DFT results

We ran SevenNet-0 (machine-learned potential) on ordered CoSn0.25Ge1.75 (P-43m) and found that its transverse sound velocity v_t of the polycrystalline aggregate is 1.250 km/s and its θ_D from the mean sound velocity is 168.8 K.
When Hg3NBr3 (Pm) is calculated with GGA-PBEsol, the transverse sound velocity v_t of the polycrystalline aggregate is 0.908 km/s and the θ_D from the mean sound velocity is 102.8 K.